Simulation summary

At the r²SCAN+U level, Mn2ZrF8 (I-4) shows an energy of formation of -3.47 eV/atom. At the r2SCAN level, IrTi3Hf2 (P6_3/mmc) shows an energy of formation of -0.45 eV/atom. At the r2SCAN level, Zn5Cu (Cm) shows an energy of formation of -0.06 eV/atom. According to r²SCAN+rVV10, BaTlSeBr (R-3m) has an energy of formation of -1.63 eV/atom. At the r2SCAN level, InZn16Sc2 (R3m) shows an energy of formation of -0.20 eV/atom. According to r2SCAN, GdSeO3Br (Pnma) has an energy of formation of -2.07 eV/atom. According to r2SCAN, PbCaNa2F8 (Pmmm) has an energy of formation of -2.95 eV/atom. At the r2SCAN level, Rh2Mn3Se8 (C2/m) shows an energy of formation of -0.61 eV/atom.